DFT results

## Mg2SeI2 (R-3m), two-dimensional structure, thickness of 3 layers
r²SCAN+D3(BJ) results
electron affinity: 3.23 eV

## Ga6AlAs5Sb2 (R3m)
PBEsol0 results
calculated widest gap near the Fermi level: 0.909 eV
calculated gap between filled and empty levels: 0.909 eV

## YIn6, film, in (100) orientation,, around 10 angstroms thick, outermost indium swapped out for zinc
r2SCAN meta-GGA results
density of states within about 0.2 eV of the Fermi level: 0.601 states/eV per atom

## NbMoS3Se, As substituting for Se (As_Se) in a sheet, site fraction 1/6
HSE06 hybrid DFT results
remark: doubtful
work function: 5.97 eV

## CoIn2O4 (Fd-3m), neutral In vacancy, 28-atom cell
r2SCAN meta-GGA results
net spin moment of the cell: 15 μB
largest spin moment on one atom: 2.861 μB

## ScPt3Ga3 (R-3), (0001) surface, 11.7 Å film
optPBE-vdW results
density of states within about 0.2 eV of the Fermi level: 0.290 states/eV per atom

## CaMg5As4(11-20) slab (P-3m1), 4.3 Å thin film
r²SCAN+D4 results
surface energy: 0.86 J/m2

## MnCr2TaO8(100) slab (Cmmm), 9.5 Å thin film
HSE06 hybrid DFT results
remark: not the ground state; doubtful: it includes the strain energy of another functional's geometry
surface energy: 0.87 J/m2

## YPd2Au8(100) slab (C2/m), 7.2 Å thin film
DFT (PBEsol) results
surface energy: 1.37 J/m2

## Cd5Hg2Te7 (Cm), Se substituting for Te (Se_Te) (site 3 of 7), site fraction 1/21
BEEF-vdW results
remark: doubtful: it includes the strain energy of another functional's geometry
substitution energy: -0.20 eV

## WCo(10-10) slab (R-3m), 4.6 Å thin film
HSE06 hybrid DFT results
density of states within about 0.2 eV of the Fermi level: 0.665 states/eV per atom
spin polarisation near the Fermi level: 11.12 %
largest spin moment on one atom: 1.970 μB

## Be2Sn2P3Bi (P1)
DFT (PBEsol) results
remark: doubtful: it relaxed to a cell whose proportions differ from the given one's by over 8%
calculated band gap: 0.00 eV

## Sc3GaAl2N6 (P3m1), P substituting for N (site 6 of 6), 1 in 18
r²SCAN+rVV10 results
remark: doubtful: it includes the strain energy of another functional's geometry
substitution energy: 1.69 eV

## Mo2AsS2(010) slab (P21/m), 4.7 Å thin film
r²SCAN+rVV10 results
density of states within about 0.2 eV of the Fermi level: 0.494 states/eV per atom

## K2AcBiTe4 (P2/m)
DFT (PBEsol) results
shear modulus (Hill average): 14.32 GPa
Young's modulus (Hill average): 36.29 GPa
Poisson's ratio (Hill average): 0.268
longitudinal speed of sound in a polycrystal: 2.847 km/s
transverse speed of sound in a polycrystal: 1.604 km/s
elastic Debye temperature: 157.7 K

## IrSbP (P21/c)
PET-OMat-S (machine-learned potential) results
remark: without LO-TO splitting
top optical phonon: 456 cm-1